According to mBEEF, Sr2Pt3AuGa4 (space group P-4m2) has a density of states within about 0.2 eV of the Fermi energy of 0.456 states/eV per atom.
According to DFT (LDA), CuGaTe2 (space group Pm, monoclinic) has a density of states within about 0.2 eV of the Fermi energy of 0.076 states/eV per atom.
According to AM05, GeO2Sc2 (space group I4/mmm, tetragonal) has a density of states within about 0.2 eV of the Fermi energy of 0.278 states/eV per atom.
According to hybrid DFT (HSE06), PuZn2 (space group Fd-3m, cubic) has a density of states within about 0.2 eV of the Fermi energy of 1.137 states/eV per atom, a near-E_F spin polarization of 43.68 % and a largest atomic spin magnetic moment of 5.273 μB.
At the BEEF-vdW level, C5TaTi4 (space group I4/m, tetragonal) (constrained to the Zr4TaC5 lattice) shows a density of states within about 0.2 eV of the Fermi energy of 0.282 states/eV per atom.
According to OFR2, AuIn2 (space group Fm-3m, cubic) (remark: doubtful: the k-mesh, or the interpolation on it, may be too coarse) has a density of states within about 0.2 eV of the Fermi energy of 0.342 states/eV per atom and a Fermi velocity averaged over the Fermi surface of 11.63 10⁵ m/s.
According to DFT (LDA), AsNpTe (space group P4/nmm, tetragonal) (ε_[001] = +1%, uniaxial) has a density of states within about 0.2 eV of the Fermi energy of 2.950 states/eV per atom, a near-E_F spin polarization of 92.92 % and a largest atomic spin magnetic moment of 3.531 μB.
At the DFT (LDA) level, In2TaZn (space group P4/mmm, tetragonal) shows a density of states within about 0.2 eV of the Fermi energy of 0.659 states/eV per atom and a Fermi velocity averaged over the Fermi surface of 4.931 10⁵ m/s.
At the DFT-PBEsol level, Au4InSn2Sb (space group I4/mmm) shows a density of states within about 0.2 eV of the Fermi energy of 0.420 states/eV per atom, an elastic stiffness constant C11 of 167.6 GPa, an elastic stiffness constant C12 of 49.41 GPa, an elastic stiffness constant C13 of 45.91 GPa, an elastic stiffness constant C33 of 175.9 GPa and an elastic stiffness constant C44 of -2.15 GPa.
At the DFT (r2SCAN) level, ScNi2 (space group Fd-3m) shows a density of states within about 0.2 eV of the Fermi energy of 0.685 states/eV per atom, a polycrystalline shear modulus in the Voigt-Reuss-Hill approximation of 67.88 GPa, a Young's modulus E in the Hill approximation of 177.8 GPa, an elastic stiffness constant C11 of 222.1 GPa, an elastic stiffness constant C12 of 122.8 GPa and an elastic stiffness constant C44 of 83.74 GPa.
According to rSCAN, FeGa2HgSr (space group P4/mmm, tetragonal) (remark: not the ground state; doubtful) has a density of states within about 0.2 eV of the Fermi energy of 0.352 states/eV per atom.
According to HISS, CoTa (space group R-3m, rhombohedral) (remark: doubtful: it relaxed to a cell whose proportions differ from the given one's by over 8%) has a density of states within about 0.2 eV of the Fermi energy of 0.446 states/eV per atom, a near-E_F spin polarization of 11.21 %, a largest atomic spin magnetic moment of 1.977 μB and an energy difference ΔE with respect to the Pnma phase of -41.02 meV atom⁻¹.